Compound	Symmetry	Theory	Volume [Å³/atom]
Ca3Ag8NiV16O48	P4	r²SCANh	14.0